Calculated properties

## orthorhombic AlCuGa (No. 69), +1.5% (001) biaxial strain
SevenNet-l3i5 (machine-learned potential) results
remark: doubtful: it relaxed to a cell whose proportions differ from the given one's by over 8%
volume: 15.5 Å³ per atom

## příbramite (CuSbSe2) (No. 62), -1% (010) biaxial strain
PW91 results
volume: 24.3 Å³ per atom